Computed values

KMgIrCl6 (P312) by PBEsol => v_t (polycrystal) 1.696 km s⁻¹, Debye characteristic temperature from elastic data 189.7 K
La2Mo2C3 (C2/m) by r2SCAN => volume 16.5 A^3/atom
ZrSPo (Pnma), +3% uniaxial strain along [100] by r2SCAN+D3(BJ) => maximum first-shell Zr–neighbour separation r_max 2.562 Å, average transverse strain -0.501 %
CsRbK2Sr4Bi4 (I4mm), +0.8% biaxial strain in the (001) plane by r2SCAN => direction-averaged hole mass m_h (harmonic mean) 0.807 m0, median energy of optical excitations 3.311 eV, energy relative to the unstrained structure 0.364 meV/atom, mean in-plane stress σ_∥ (positive = tensile) 0.171 GPa
B6AlPSb6 (Imm2) by SevenNet-0 (machine-learned potential) => volume 18.6 A^3/atom
BaCoZn3 (Pm-3m) by rMS-RPBEl => volume 21.3 A^3/atom
Co4Pt3Ni3 (P3m1) by r2SCAN+rVV10 => magnetic moment per atom 1.12 μB per atom
Ba2TiRuO6 (P4/mmm), ordered P4/mmm structure with 67% unlike-atom pairs by PET-OMat-S (machine-learned potential) => total energy with respect to the Fm-3m-ordered phase 9.029 meV/atom
HP1-SiS2 (P21/c), [010]–[100] shear strain: +2.4% by evGW0@r2SCAN => calculated energy gap 5.16 eV
HfV2WO10 (P4), under 2.5 GPa pressure by HSE06 => volume 12.9 A^3/atom
Hf5ZrZn2O2 (Amm2), at 16 GPa by HSE06 => density of states within about 0.2 eV of the Fermi energy 0.387 states/eV per atom
HfTi4MoSi4 (P4/m), +2.4% [110] uniaxial strain by r2SCAN => unit-cell parameter c 3.385 Å, D_calc 6.190 g/cm³, mean nearest-neighbour distance 2.517 Å, shortest center-to-vertex distance in the Ti coordination polyhedron 2.550 Å, maximum first-shell Ti–neighbour separation r_max 2.712 Å, average transverse strain -0.654 %
GaBN2 (P3m1), biaxial ε_∥ = -2%, (0001) plane by GW (G0W0@r2SCAN) => calculated lowest direct band-gap energy E_dir 4.803 eV
NaAlSe2 (I-42d), +1.6% uniaxial strain along [110], other dimensions held by DD-PBE0 => calculated energy gap 4.18 eV
Cd4La3LuPd8 (R-3m) by r2SCAN => volume 21.3 A^3/atom
ordered PbZr0.5Ti0.5O3 (Pmm2), biaxial ε_∥ = +0.75%, (001) plane by PBEsol => maximum first-shell Zr–neighbour separation r_max 2.247 Å, strain perpendicular to the (001) plane -1.061 %
Na4MgSi2Se6 (C2), -1% [100] uniaxial strain by r2SCAN => CBM effective mass 0.76 m0
Lu3O4I (P4/mmm), same cell size and shape as Lu3O4At by r2SCAN => bulk modulus K 54 GPa
Pt2ZnGe2 (P-3m1), under 6 GPa pressure by mTASK => density of states within about 0.2 eV of the Fermi energy 0.346 states/eV per atom
ordered Sn0.5Ge0.5Se (Fd-3m) by r2SCAN => formation energy per atom -0.26 eV per atom
Ti2Ag (I4/mmm), -1.5% uniaxial strain along [001] by EAM (force field) => volume 17.9 A^3/atom
Pt4NiCu3 (P4/mmm), +3% strain along [100], no Poisson relaxation by PBEsol => magnetic moment per atom 0.19 μB per atom
Zr3Co2Ga3 (P-62m) by PBEsol => density of states within about 0.2 eV of the Fermi energy 0.584 states/eV per atom
ordered Sn1.25Si0.75Pb (P3m1), biaxial ε_∥ = +3%, (11-20) plane by r2SCAN => strain perpendicular to the (11-20) plane -1.764 %
BeO (P42/mnm), biaxial ε_∥ = +3%, (100) plane by DD-RSH-CAM => calculated lowest direct band-gap energy E_dir 10.91 eV, median energy of optical excitations 18.28 eV [experimental value: unstrained BeO (wurtzite, P63mc): band gap = 10.59 eV]
C10H8BrN3O2 (P21/m) by HSE06+D3(BJ) => calculated energy gap 3.33 eV
YMnFeSi2 (F222), at 3 GPa by PBEsol => volume 14.5 A^3/atom
Ag6ZnGa (P-6m2), under 9 GPa pressure by EV93 (remark: doubtful: the k-mesh, or the interpolation on it, may be too coarse) => density of states within about 0.2 eV of the Fermi energy 0.271 states/eV per atom
ordered In0.75Ga0.25P0.25As0.75 (Cm), biaxial ε_∥ = -2%, (001) plane by r2SCAN => lattice parameter a 13.67 Å, length of lattice vector b 4.120 Å, unit-cell parameter c 7.386 Å, D_calc 5.412 g/cm³, mean nearest-neighbour distance 2.499 Å, shortest center-to-vertex distance in the P coordination polyhedron 2.393 Å
Cs2NbI6 (Fm-3m), biaxial ε_∥ = +1.2%, (110) plane by PBEsol => energy relative to the unstrained structure 0.860 meV/atom, mean in-plane stress σ_∥ (positive = tensile) 0.275 GPa
Cu2Al9 (P21/c), [010]–[100] shear strain: +6.75% by PET-OMat-S (machine-learned potential) => energy relative to the unstrained structure 6.624 meV/atom, tangential stress 1.955 GPa
CrSn3 (I4/mmm) by r2SCAN+rVV10 (remark: doubtful: it includes the strain energy of another functional's geometry) => formation energy per atom 0.26 eV per atom